formula  system  method  remark  Rice-Wang change in the work of separation per solute atom (negative if embrittling) (solute on the Cu fracture surface) [eV]  change in the work of separation per area (solute on the Cu fracture surface) [J/m²]
Ca at the coincidence-site interface formed by joining Cu(111) to Ru(0001)  one solute atom per 0.72 nm², matched at 13:12 surface cells, rotated by 16.1°, Ru strained by -2.7% and -2.7%  r²SCAN  this method missed its lab check; an idealized interface, with no sites tried inside the Ru; the conductor would break within itself first  -1.89  -0.42